Computed values

- In-Ga-O in the amorphous phase (In:Ga at. ratio 1:5), Ga atom (bonded to 4 O; 2.24 Å from the defect) at an O vacancy (charge +2; the missing O was bonded to 3 Ga; nearest metals Ga at 1.4 Å, Ga at 2.2 Å, Ga at 2.4 Å, Ga at 3.4 Å and Ga at 3.5 Å): r2SCAN meta-GGA (remark: such values missed their lab check; a learned potential made the glass; the structure isn't a minimum in HSE06; includes a lasting rearrangement of the glass) NQCC C_Q for Ga-71 21.6 MHz, asymmetry parameter of the nuclear quadrupole interaction 0.21
- Ga-Zn-O in the amorphous phase (Ga:Zn at. ratio 5:1), Ga atom (bonded to 4 O and 1 H; to 4 O without the defect; 1.76 Å from the defect) at an O vacancy with one H 2.2 Å away (charge -1; as H on metal; the missing O was bonded to 2 Ga and 1 Zn; the metals nearest to the vacant site are Ga at 1.4 Å, Ga at 1.6 Å, Zn at 2.4 Å, Ga at 2.7 Å and Zn at 3.1 Å): LAK on r²SCAN geometries (remark: such values missed their lab check; a learned potential made the glass; metals trap two of the electrons) NQCC C_Q for Ga-71 24.6 MHz